compound & symmetry & system & method & remark & result \\
\hline
OH-terminated amorphous HfO$_{2}$ (6.7 OH nm⁻²) & - & reaction O-H* + HfCp2Cl2 → O-Hf(C5H5)2Cl* + HCl (HfCp2Cl2 = dichlorobis(cyclopentadienyl)hafnium), 1.19 nm² supercell, gas pressure 10 Pa & transition-state theory on optB88-vdW//r2SCAN+rVV10 & r2SCAN+rVV10 missed its lab check on sticking probabilities; one patch of a glass that a learned potential made & Arrhenius activation energy of the reaction from the adsorbed state at 250 °C 0.73 eV; base-10 logarithm of the unimolecular rate constant from the adsorbed state in s⁻¹ at 250 °C 6.3; log10(k$_{rev}$/s⁻¹) at 250 °C 11.2; log10 of the fraction of impinging molecules that react at 250 °C 0.0 \\
Rh substituting for Al at the asymmetric 52.2° grain boundary (3 -4 0)/(2 -11 10) (Σ75) in CsCl-type RhAl & - & lowest arrangement found, 3.01 antisite atoms per nm² & r2SCAN + Landauer transport & this method missed its lab check on pure metals' clean boundaries; includes any change in the boundary's own structure & segregation-induced change in GB specific resistance -0.45 fΩ m² \\
amorphous In-Zn oxide (In:Zn = 5:1) & - & H on metal at interstitial H (charge -1) & HSE06 on r2SCAN geometries & such values missed their lab check, which had only other elements; a learned potential made the glass; some sites include a lasting rearrangement of the glass; most sites probably have a lower form & average absolute value of C_Q(²H) across 8 sites 0.048 MHz; ²H nuclear quadrupole coupling constant C_Q (absolute value, minimum over 8 sites) 0.027 MHz; maximum magnitude of the ²H quadrupolar coupling constant C_Q over 8 sites 0.074 MHz; ²H C_Q magnitude std. dev. (1σ, 8 sites) 0.013 MHz \\
amorphous SiO2 with 4.1 Si-CH3 per nm² & - & C atom (in C4H8O; bonded to 2 H and 2 C; one of 2 alike) of reacted butanal (turned into C5H11O (with CH3 from the slab, on Si)), coverage 0.69 per nm² & PBEsol ΔSCF on r2SCAN+rVV10 geometries & its lab check passed, but had no case like this; one small patch, and a learned potential made the glass; other products may be lower & C 1s binding energy (referenced to the vacuum level of the adsorbate-free surface, calibrated to one measured line) 289.42 eV \\
Mo(CH3C(O)CHC(CH2)O)(acac) adsorbed on Mo(321) & - & acac: acetylacetonate & RPBE//rev-vdW-DF2 & the same calculation in rev-vdW-DF2 missed its lab check & ΔE$_{f}$ [Mo(s), CH$_{4}$(g), H$_{2}$O(g), H$_{2}$(g) reference] 10.52 eV \\
cubic W & Pm$\bar{3}$n & Ru$_{\mathrm{i}}$ & optB86b-vdW on r2SCAN geometries & not checked against measurements & impurity formation energy of Ru with μ_Ru = E$_{bulk}$(Ru) 6.58 eV \\
amorphous InGaZnO4 (cooled at 270 K/ps) & - & Ga atom (bonded to 4 O; 3.82 Å from the defect) at interstitial H (charge +1; as a hydroxyl; nearest metals Ga at 2.5 Å, Zn at 2.5 Å, Ga at 2.7 Å, Ga at 3.4 Å and In at 3.4 Å) & LAK on r2SCAN geometries & such values missed their lab check; a learned potential made the glass & C_Q (e²qQ/h) of ⁷¹Ga -23.9 MHz \\
OH-terminated m-ZrO$_{2}$($\bar{1}$11) (4.5 bridging OH nm⁻²) & - & C atom (in C7H12NOZr; bonded to H, 2 C and Zr; one of 5 alike) of the adsorbed product of the step O-Zr(C5H5)(NMe2)2* + H2O → O-Zr(C5H5)(NMe2)(OH)* + HNMe2 (earlier: ZrCp(NMe2)3 binds at O-H and loses NMe2 as HNMe2), coverage = 0.75/nm2 & PBEsol ΔSCF on r2SCAN+rVV10 geometries & not checked against measurements; the product may have lower forms & core-level C 1s binding-energy shift (relative to C bonded to H, 2 C and Zr in gaseous ZrCp(NMe2)3) -0.37 eV \\
the aqueous conversion of [Mn(HO2)2(H2O)4] (octahedral, sextet, ligand bound by 2 O, protonated at O ×2) to [Mn(HO2)(H2O2)(OH)(H2O)2] (trigonal bipyramidal, sextet, ligand bound by 1 O and 1 OH, protonated at O ×2 and coordinated O) & - & balanced by liquid water; ligand, in any protonation state: peroxide & PBE0-D3(BJ)/SMD//B3LYP-D4 with no outer waters & not checked against measurements & ΔG°(25 °C) -2.4 kJ/mol \\
gas-phase reaction e + ZrCl$_{3}$(NSi$_{2}$H$_{6}$) → ZrCl$_{2}$(NSi$_{2}$H$_{6}$) + Cl⁺ + 2e & - & - & r2SCAN-D4//ωB97X-D3(BJ) & not checked against measurements & 0 K thermochemical threshold energy 18.05 eV \\
solid Ru2(C5H4Me)2(CO)4 & - & molecular solid crystallizing in P21/c, primitive cell containing 2 formula units & rev-vdW-DF2 & - & average Ru–C bond length 2.171 Å; mean bridged Ru-Ru distance 2.740 Å; closest approach of carbon and hydrogen atoms in different molecules 2.58 Å; closest approach of oxygen and hydrogen atoms in different molecules 2.36 Å; intermolecular d$_{min}$(C···C) 3.47 Å \\
free-standing graphene sheet with one Ar atom on it and a V$_{6}$ pore (one missing hexagon) whose 6 edge atoms are replaced by N & - & at the saddle point for passage through the sheet & r2SCAN+rVV10 & within the noise & imaginary frequency ν$_{i}$ of the reaction-coordinate mode (fixed membrane) 81 1/cm \\
a-In–Ga–Zn–O with cation ratio In:Ga:Zn = 4:1:1 & - & In atom (with a share of the trapped electrons; neighbours O at 2.09, 2.18, 2.25 and 2.35 Å; nearest metal In at 2.94 Å; 1.82 Å from the defect) at an O vacancy (charge 0; the missing O was bonded to 2 In and 1 Ga; nearest metals In at 1.6 Å, In at 1.8 Å, Ga at 2.8 Å, In at 3.2 Å and In at 3.9 Å) & r2SCAN ΔSCF & not checked against measurements; a learned potential made the glass; includes a lasting rearrangement of the glass & In 3d chemical shift in binding energy, referenced to the average of all In sites in the defect-free film -0.59 eV \\
neutral loss of H$_{2}$O on electron ionization of gaseous CuCl(OH$_{2}$) (products: CuCl⁺ + H$_{2}$O + 2 e⁻) & - & - & PBE0-D3(BJ)//ωB97X-D3(BJ) & not checked against measurements & 0 K thermochemical threshold energy 11.10 eV \\
Cl-terminated Ge(110) & - & reaction SiCl2(g) + Cl* → SiCl3* (insertion in a surface bond) at a surface Ge atom, in-plane supercell area 1.36 nm² & RPBE//r2SCAN+rVV10 & not checked against measurements; includes the strain of a crowded layer & energy barrier measured from the adsorbed state 0.88 eV; transition-state energy relative to the separated reactants 1.03 eV; reverse barrier 1.66 eV; overall reaction barrier, maximum energy rise from any state to a subsequent state 1.03 eV \\
gaseous Si(OH)2(OEt) & - & name: ethoxodihydroxosilicon & ωB97M-V without VV10//ωB97X-D3(BJ) & not checked against measurements & mean static electronic polarisability 10.2 Å3 \\
orthorhombic Ge$_{2}$Li$_{7}$ & Cmmm & DFT-r2SCAN optimised structure, c$_{0}$ < a$_{0}$ < b$_{0}$ & r2SCAN + Boltzmann transport with a constant relaxation time & this method missed its lab check on Hall coefficients for a constant mean free path; so anisotropic that a polycrystal's value can lie far from the mean & ordinary R$_{H}$ (B ∥ a, B → 0, 295 K) -7.49 ×10⁻¹⁰ m³/C; low-field Hall coefficient R$_{0}$ for H ∥ b at T = 295 K 0.031 ×10⁻¹⁰ m³/C; ordinary part of the weak-field Hall coefficient at 295 K for H//c (R$_{H}$ < 0 if electron-like) 0.763 ×10⁻¹⁰ m³/C; low-field ordinary Hall constant at 295 K, averaged over field directions (positive if hole-like) -2.23 ×10⁻¹⁰ m³/C \\
solid Cr(hfac)3 & - & molecular crystal, space group P21/c, 4 formula units per primitive cell & rev-vdW-DF2 & - & volumetric mass density 2.074 g/cm³; unique-axis lattice constant 12.930 Å \\
SiO$_{2}$ on polar 4H-SiC surfaces & - & Si atom (bonded to 4 C at 1.84 to 1.99 Å; bonded to the added C; 3.2 Å into the 4H-SiC from the interface at the Si face (0001) of 4H-SiC) at interstitial C (charge +2; 4.2 Å into the 4H-SiC from the interface at the Si face (0001) of 4H-SiC) in a stack & HSE06 ΔSCF & atoms' shifts narrowly missed their lab check; one small model of the interface; the frozen core made Si's shifts 12% too large in test molecules & Si 2p chemical shift relative to the same atom in the absence of the defect 1.55 eV \\
gas-phase dissociative electron attachment e⁻ + La(OMe) → La⁻ + OCH3 & - & - & B2GP-PLYP-D3(BJ)//ωB97X-D3(BJ) & not checked against measurements; an atom's spin-orbit lowering may be too small & 0 K thermochemical threshold energy 4.74 eV \\
Ne + Br system (two neutral atoms in free space) & - & head-on impact, CM-frame energies, lowest electronic state obtained & scalar-relativistic r2SCAN & not checked against measurements & distance of closest approach at 1 eV 2.057 Å; distance of closest approach at 3 eV 1.778 Å; distance of closest approach at 10 eV 1.449 Å; distance of closest approach at 30 eV 1.147 Å; distance of closest approach at 100 eV 0.879 Å; distance of closest approach at 300 eV 0.667 Å \\
bare Ru(0001) & - & tricarbonyl(2,3-dimethylbutadiene)ruthenium adsorbed on a full inhibitor layer of ethanol (bound by EtOH → C2H5O* + ½ H2; 5.7 per nm²), less one molecule per cell,, 1.57 nm² cell & r2SCAN+rVV10 & it binds more strongly between the inhibitors & shortest oxygen–hydrogen distance, from the molecule to an inhibitor 2.66 Å; height of the precursor Ru atom above the topmost heavy atom of the undisturbed layer 2.9 Å; adsorbate net charge from Bader analysis -0.01 e \\
an isolated pair of neutral O and Au atoms & - & lowest electronic state found, the interaction energy over the bare nuclei's repulsion & scalar-relativistic r2SCAN & not checked against measurements & screening function at r = 1.1 Å 0.00420; screening function at r = 1.2 Å 0.00250; screening function at r = 1.3 Å 0.00133; screening function at r = 1.4 Å 0.000553; screening function at r = 1.5 Å 5.3e-05; screening function at r = 1.6 Å -0.000253 \\
AlN(10$\bar{1}$0) fully covered by NH$_{2}$ on the top Al sites and H on the top N sites, one per site & - & reaction N-H* + N-AlEt2* → (N)2AlEt* + C2H6 (later ligand exchange; following N-H* + AlEt3 → N-AlEt2* + C2H6; the grafted Al is bonded to one N and one NH2 of the surface), in-plane supercell area 0.93 nm² & transition-state theory on r2SCAN+rVV10 & this method missed its lab check on barriers; a higher saddle may lie on the way; a lower path may exist & log10(k/s⁻¹) at 100 °C -4.0; log10(k/s⁻¹) at 200 °C -0.4; log10(k/s⁻¹) at 300 °C 1.9; log10(k/s⁻¹) at 400 °C 3.5 \\